{"formula": "Nb2AlC MAX phase", "sg": "P63/mmc", "case": "Pt substituting for Al, 1 in 8", "xc": "r²SCAN+SOC", "DOS within ~0.4 eV of E_F [states/eV per atom]": 0.396}
{"formula": "hexagonal Ca2IrMg3(10-10) surface", "sg": "#194", "case": "10.2 Å slab", "xc": "r²SCAN+D3(BJ)", "specific surface energy [J m-2]": 0.89}
{"formula": "triclinic Au3Cu7", "sg": "#2", "case": "neutral vacancy on the copper sublattice (site 4 of 4), 30-atom supercell", "xc": "PBEsol", "DOS within ~0.4 eV of E_F [states/eV per atom]": 0.288}
{"formula": "monoclinic Al4GaIn3N6P2", "sg": "#8", "xc": "PET-OMAD-S (machine-learned potential)", "cell volume per atom [Å^3/atom]": 14.4}
{"formula": "tetragonal AsCuIn2S2", "sg": "#119", "case": "sulfur-site selenium, 1 of 10 replaced", "xc": "HSE06", "theoretical max. energy gap near E_F [eV]": 0.704, "theoretical occupied-unoccupied gap [eV]": 0.704}
{"formula": "monoclinic Hf2S4Se2Zr", "sg": "#5", "case": "two-dimensional (2D) nanosheet, 3-layer", "xc": "HSEsol", "electron affinity [eV]": 5.11}
{"formula": "rhombohedral PSr2(11-20) surface", "sg": "#166", "case": "4.5 Å slab", "xc": "vdW-DF", "WF [eV]": 1.76}
{"formula": "orthorhombic In2NP", "sg": "#25", "case": "neutral interstitial indium, pure-element reservoirs, 24-atom supercell", "xc": "LDA", "remark": "doubtful: it includes the strain energy of another functional's geometry", "defect formation enthalpy ΔH_f [eV]": 2.58}
{"formula": "Mg3Cd3S5Te", "sg": "Cm", "case": "As substituting for S (site 3 of 5), 1 in 15", "xc": "PET-OMat-S (machine-learned potential)", "substitutional energy [eV]": 1.71}
{"formula": "TiMoSi4", "sg": "C2/m", "case": "(001) surface, 7.1 Å film", "xc": "r²SCAN+SOC", "DOS within ~0.2 eV of E_F [states/eV per atom]": 0.537}
{"formula": "orthorhombic PdSrTe", "sg": "#43", "xc": "PBEsol", "cell volume per atom [Å^3/atom]": 26.3}
{"formula": "tetragonal Cd3Ge2La8Mg3", "sg": "#139", "xc": "r²SCAN", "DOS within ~0.4 eV of E_F [states/eV per atom]": 0.889, "ΔH_mix relative to Mg3La4Ge (P4/mmm) and Cd3La4Ge (P4/mmm) [meV per atom]": 4.620}